Computed values

MgAgZn2 [I4/mmm] by PET-MAD-S 1.6 (machine-learned potential) -> E_f -0.10 eV per atom
Zn₂AgZr [Fm3̄m] by mBEEF -> volume 16.7 A^3/atom
Bi₃Sc₄Lu₂Te₃ [C2/m] by r²SCAN -> N(E) within ~0.4 eV of EF 0.550 states/eV per atom, maximum phonon frequency at Γ (simulation cell) 191.7 cm^-1, enthalpy of mixing ΔH_mix from the R3̄m end members Sc₂BiTe and Lu₂BiTe -0.325 meV atom⁻¹
SrAgPt2Sn [I-4m2] by GAM -> softest optical mode frequency at q = 0 (negative if unstable) 62.07 cm^-1
CdHg4Se2Te3 [I-4m2] by Stillinger-Weber (force field) -> C44 20.45 GPa, Hill-averaged Poisson ratio 0.335, aggregate compressional wave velocity VP 2.981 km/s, transverse wave speed cT in a polycrystalline solid 1.483 km/s, Debye temperature from elastic constants 157.0 K
Zn₆S₅Te [Cm], +2% strain applied along the [010] axis by PBEsol (remark: without LO-TO splitting) -> highest-frequency Γ mode without LO–TO splitting 333 cm^-1
In₂OsTi [F4̄3m] by r²SCAN -> volume 17.6 A^3/atom
CuAlS₂ (copper aluminum disulfide) [P4̄m2] by r²SCAN -> mean phonon thermal conductivity κph at a temperature of 300 K 10.77 W/(m·K), lattice thermal conductivity κ⊥ (normal to c) at 300 K 12.07 W/(m·K), directionally averaged lattice thermal conductivity at 300 K without isotope scattering 10.84 W/(m·K)
Sn₄PtPd₂ [C2/m] by MACE-MPA-0 (machine-learned potential) -> Hill shear modulus 29.52 GPa, aggregate Young's modulus Y (VRH) 80.09 GPa, maximum phonon frequency at Γ (simulation cell) 179.2 cm^-1, enthalpy of mixing ΔH_mix from the C2/m end members Pd₃Sn₄ and Pt₃Sn₄ -16.11 meV atom⁻¹, Hill-averaged Poisson ratio 0.357, aggregate compressional wave velocity VP 3.665 km/s
Al6P2As3Sb [Pmm2] by LDA -> effective mass of electrons 0.33 m0
SrMgAg [I4/mmm] by r²SCAN -> ρ_calc 4.254 g/cm^3, mean NN distance 3.066 Å, unit-cell edge length a 4.612 Å, length of lattice vector c 16.14 Å, average Sr-site bond length (9 nearest neighbors) 3.520 Å
In₃Sc₂Sr [P4/mmm], lattice fixed to that of CaSc₂In₃ by TM -> N(E) within ~0.2 eV of EF 0.677 states/eV per atom